Computed values

At the r2SCAN+rVV10 level, CsSc3Zr4N8 (cesium scandium zirconium nitride) (space group R-3m) shows a B0 of 185 GPa.
According to r2SCAN+U+rVV10, AgV2O6 (silver vanadium oxide) (space group P-1) has a G-modulus of 15 GPa and a modulus of elasticity of 40 GPa.
At the r2SCAN+rVV10 level, ThCo (space group I41/amd) shows a crystal density of 12.01 g cm⁻³, an energy above the lowest-energy combination of other phases of 11 meV/atom, an atomisation energy per atom of 5.83 eV atom⁻¹ and a D(EF) of 0.71 per eV per atom.
According to HSE06 hybrid DFT, TiGe2O6 (space group P321) has a formation energy from the elements of -2.07 eV atom⁻¹.
According to r2SCAN meta-GGA, perovskite CaCrO3 has a formation energy from the elements of -2.68 eV atom⁻¹.
At the r2SCAN meta-GGA level, PrRhS3 (praseodymium rhodium sulfide) (space group Pnma) shows a B0 of 98 GPa.
At the HSE06 hybrid DFT level, SrMn4(PO4)6 (space group R-3) shows a net magnetization of 0.00 μ_B/atom.
According to r2SCAN meta-GGA, LiCu3TiTe4 (lithium copper titanium telluride) (space group P-43m) has a B0 of 41 GPa.